Calculated properties

Crystal & Space group & System & observed & Functional & Result \\
\hline
monoclinic ordered KBr0.5Cl2.5 & C2/m & - & - & HSE06, on the structure from r2SCAN+rVV10 & HSE06 electronic dielectric constant 3.20 \\
SrRhSn & Pnma & - & - & DFT (PBEsol) & magnetic moment 0.00 Bohr magnetons per atom \\
trigonal Rh3SBr7 & P3m1 & - & - & r2SCAN+rVV10 & ΔE_f -0.55 eV atom⁻¹ \\
monoclinic Si12O23 & C2 & - & - & r2SCAN meta-GGA & magnetic moment 0.00 Bohr magnetons per atom \\
inverse perovskite Ti3InN & - & - & density 6.15 g/cm³ (cubic, X-ray density) & r2SCAN meta-GGA & theoretical density 6.13 g/cc; energy relative to competing phases 28 meV/atom; atomisation energy per atom 5.22 eV atom⁻¹; electronic density of states at the Fermi level N(E_F) 0.43 per eV per atom \\
ullmannite-type PdSbS & P213 & - & - & anisotropic Eliashberg theory in PBEsol & anisotropic Eliashberg T_c 0.6 K \\
triclinic Na2(NO3)(OH) & P1 & - & - & r2SCAN+rVV10 & average volume per atom 12.4 A^3/atom \\
rhombohedral Rb3MoO4F & R3m & - & - & r2SCAN meta-GGA & theoretical density 3.89 g/cc; energy relative to competing phases 2 meV/atom; atomisation energy per atom 4.64 eV atom⁻¹ \\
orthorhombic LaNi5Sb3 & Pmm2 & - & - & r2SCAN meta-GGA & magnetic moment 0.00 Bohr magnetons per atom \\
monoclinic HgSCN & C2/m & - & - & r2SCAN+D4 & min ω_opt(Γ) 37 cm-1; highest zone-centre phonon wavenumber with the longitudinal-optical (LO) correction 2162 cm-1 \\
tetragonal potassium orthovanadate (K3VO4) & I-42m & - & - & G0W0 from r2SCAN & calculated minimum direct band gap (G0W0+SOC) 6.89 eV; calculated G0W0+SOC direct–fundamental gap difference 0.21 eV \\
tetragonal ordered Sr0.5Ca0.5SiN2 & I-4 & wavelength: 1064 & - & at 1064 nm, r2SCAN carried to HSE06's gap by Miller's rule & maximum phase-matched d_eff at 1064 nm 5.47 pm/V; NLO FOM d²/n³ (phase-matched, 1064 nm) 3.207 pm²/V²; powder SHG coefficient at 1064 nm 4.74 pm/V; largest second-harmonic d coefficient for all-parallel polarisations at a fundamental wavelength of 1064 nm 6.48 pm/V \\
LuYB2O6 & P-1 & - & - & r2SCAN meta-GGA & average volume per atom 10.7 A^3/atom \\
hexagonal V2GaC & P63/mmc & - & - & r2SCAN meta-GGA & average volume per atom 11.8 A^3/atom \\
rhombohedral HgTeF6 & R3 & - & - & r2SCAN+D4 & ΔE_f -1.93 eV atom⁻¹ \\
orthorhombic Li3NiNCl & Imm2 & - & - & DFT (PBEsol) & calculated electronic band gap 0.00 eV \\